Calculated properties

near-interfacial O_i defect in an a-HfO2/a-Al2O3 stack, in a-Al2O3, 1.9 Å from interface 1, bonded to 1 Al + 2 Hf for q = +2 and 2 Al + 1 Hf for q = -2 | r²SCAN (remark: one site in one model; the defect moves or rebonds away from this site; its depth differs with its charge; the same calculation in HSE06 missed its lab check) | effective U for charge state 0: 2.47 eV
antipolar orthorhombic (Pbca) HfO2 doped with 6.25 cat.% Ca, charge-compensated by oxygen vacancies on 3.12% of the O sites, in-plane cell vectors of the polar phase's (001) plane scaled by 0% biaxial strain, own orientation of lowest energy, one special quasi-random Hf30Ca2O62 cell | LDA (remark: not checked against measurements) | shortest pseudocubic lattice parameter: 4.981 angstrom | length of the middle pseudocubic axis: 5.029 angstrom | maximum pseudocubic lattice parameter: 5.190 angstrom
InGaZnO4 quenched into the amorphous state at 3 K ps⁻¹, O atom (bonded to 1 In, 1 Ga and 2 Zn at 1.85 to 2.23 Å), pristine, quenched model 6 | HSE06 on r²SCAN geometries (remark: such values missed their lab check; a learned potential made the glass) | ¹⁷O NMR quadrupolar coupling parameter C_Q: -2.40 MHz
gaseous HfOF2, name: difluorooxohafnium | G0W0@ωB97X-D3(BJ)//ωB97X-D3(BJ) (remark: not checked against measurements) | negative of the energy of occupied level 1 relative to vacuum, counted from the highest, degenerate levels grouped: 11.2 eV | negative of the energy of occupied level 2 relative to vacuum, counted from the highest, degenerate levels grouped: 11.3 eV | negative of the energy of occupied level 3 relative to vacuum, counted from the highest, degenerate levels grouped: 11.5 eV | negative of the energy of occupied level 4 relative to vacuum, counted from the highest, degenerate levels grouped: 14.8 eV | negative of the energy of occupied level 5 relative to vacuum, counted from the highest, degenerate levels grouped: 15.2 eV | negative of the energy of occupied level 6 relative to vacuum, counted from the highest, degenerate levels grouped: 15.6 eV
heavily selenium-doped 3C-SiC (F-43m) with 1.56% carbon-site substitution (7.6×10²⁰ cm⁻³), regularly spaced neutral dopants, constrained to the pristine r2SCAN cell, no SO coupling | LAK on r²SCAN geometries (remark: not checked against measurements) | calculated host bandgap before doping: 2.134 eV
Li and Ta co-doped wurtzite GaN (4.17% and 4.17% of cation sites, respectively), fully relaxed Ga44Li2Ta2N48 supercell, one special quasi-random structure | r²SCAN+rVV10 | mean net Bader charge of Ga: 1.66 e | mean net Bader charge of Li: 0.87 e | mean net Bader charge of Ta: 2.52 e | mean net Bader charge of N: -1.67 e
H/Ge(001)-(2×1), H-covered everywhere but the reaction site, reaction Si3H8(g) → Si2H5* + SiH3* (dissociative adsorption; Si2H5 goes to the Ge atom and SiH3 to the Sn atom) at neighbouring atoms of two dimers in one row (bare Ge and bare Sn), surface supercell of 2.56 nm² | HSE06-D3(BJ)//r²SCAN+rVV10 with a ωB97M-V cluster correction (remark: r2SCAN+rVV10 missed its lab check on barriers; a lower path may exist) | activation barrier from the adsorbed state: 0.81 eV | transition state energy with respect to the isolated reactants: 0.04 eV | reverse activation energy: 2.30 eV | energetic span δE, max(Ej − Ei) with state j after state i: 0.81 eV
α-Al2O3 in R-3c, Si on Al's site next to interstitial O, charge -1, C1 symmetry, local vibrational mode: the highest of 2 | r²SCAN (remark: its lab check passed, but had no case like this) | change in harmonic wavenumber when the defect's silicon-28 atom is replaced by silicon-30: -2.8 cm-1 | harmonic ¹⁶O → ¹⁸O isotope shift for the defect O atom: -10.5 cm-1 | harmonic isotopic shift on replacing ¹⁶O with ¹⁸O at a site 1.70 Å from the defect's Si: -18.0 cm-1